Computed values

Q: What does HSE06 ΔSCF on r2SCAN+rVV10 geometries give for a Hf atom (in Br3Hf; bonded to 3 Br, and to 3 O of the surface) of reacted HfBr4 (split into Br3Hf (on Hf and O) and Br (on Hf)) on OH-terminated m-HfO2(-111) (terminal OH: 2.3 nm⁻², bridging OH: 2.3 nm⁻²) (areal coverage of 0.76 per square nanometer) (remark: its lab check passed, but had no case like this; its calibration, in a metal, may not carry over; other products may be lower; less sure for a transition metal in a compound)?
A: The core-level Hf 4f7/2 binding energy (from the vacuum level of the adsorbate-free surface, calibrated to one measured line) is 22.21 eV.